Calculated properties

Formula  Symmetry  System  Method  Remark  Result
CdZn4Te4S  Imm2, No. 44  -  r2SCAN+rVV10  -  calculated least direct gap 1.54 eV
Cs5Ga2Al3Te10  I4/mcm  -  r2SCAN+rVV10  -  shear modulus 13 GPa; Young's modulus 32 GPa
LiCuAl2O4  P-3m1, No. 164  (0001) surface plane  r2SCAN  -  surface energy 1.30 J/m²
V2Se9  C2/c  (11-1) surface  r2SCAN+rVV10  -  surface energy 0.18 J/m²
LiGdSiO4  Pnma, No. 62  -  r2SCAN  the magnetic order is undecided  net magnetic moment 0.00 μB per atom
Cs2NdDySe2S2  Pm  -  r2SCAN+rVV10  -  formation energy -2.09 eV per atom
YCuMg3S5  P3m1  -  r2SCAN  -  shear modulus 36 GPa; Young's modulus 93 GPa
Rb2TeO2F4  I4/mmm, No. 139  -  r2SCAN+rVV10  -  calculated band gap 4.01 eV
Mg2SnSiAs4  I-4, No. 82  -  HSE06  -  calculated least direct gap 1.89 eV
Ra2InPaO6  Fm-3m  -  r2SCAN  -  shear modulus 66 GPa; Young's modulus 169 GPa
Cs2MgSnS4  C2, No. 5  -  r2SCAN+rVV10  -  volume 32.7 Å³ per atom
Cd2ZnPSCl  Cc, No. 9  -  DD-r2SCANH with spin-orbit coupling  -  calculated band gap 2.57 eV